DFT results

Calculations on Ir_{As} (site 3 of 4) in AsS2 (P2_1, no. 4) (substitution level 1/8) with DFT-r2SCAN (remark: doubtful: it includes the strain energy of another functional's geometry) yield a substitutional energy of 0.72 eV.
Calculations on Ni_{Si} (4-fold site) in Pt2ScSi2 (P4/nmm, no. 129) (substitution level 1/16) with DFT-HSE06 (remark: doubtful) yield a substitutional energy of 0.80 eV.